At the HSE06+D3(BJ) level, rhombohedral TaS₂ (space group R3̄m) (under +2.25% shear between [112̄0] and [11̄00]) shows a calculated band gap of 0.00 eV.

At the WC level, tetragonal Al₃CuFe₂ (space group P4/mmm) ([110] axis strained uniaxially by +0.75%) shows a calculated band gap of 0.00 eV.

At the WC level, hexagonal SnZr₂ (space group P6₃/mmc) shows a calculated band gap of 0.00 eV.

At the DFT (PBEsol) level, monoclinic Sc₂B₂O₄SeS (space group Cm) shows a cell volume per atom of 16.2 Å³ per atom.

At the DFT-LDA level, In2GaAlSb4 (space group P-4m2) shows a second-order elastic constant C44 of 33.82 GPa, a VRH Poisson's ratio of 0.277, an estimated Vickers hardness (empirical correlation) of 4.051 GPa, a longitudinal sound velocity v_l (polycrystalline) of 3.983 km s⁻¹, a transverse elastic wave velocity in the polycrystal of 2.212 km s⁻¹ and a Debye temperature from elastic constants of 234.0 K.

At the HSE06 hybrid DFT level, Nb3Ru4Cu (space group I4/mmm) (-3.6% biaxial strain in the (001) plane) shows a calculated band gap of 0.00 eV.

According to r2SCAN+rVV10, hexagonal CuNiBa₂As₂ (space group P6̄m2) (fixed Ba₂NiAuAs₂ cell) has a mean density of states in a window of roughly ±0.2 eV centred on E_F of 0.502 states/eV per atom, a spin polarization near the Fermi level of -43.08 % and a maximum atom-resolved spin moment of 0.271 Bohr magnetons.

At the r2SCAN meta-GGA level, tetragonal InZnSc₂ (space group P4/mmm) (under +2.25% shear between [100] and [001]) shows an average nearest-neighbour interatomic distance of 2.914 Å, a d_min(Zn–first shell) of 2.870 Å and a longest Zn–neighbour distance in the first coordination sphere of 2.917 Å.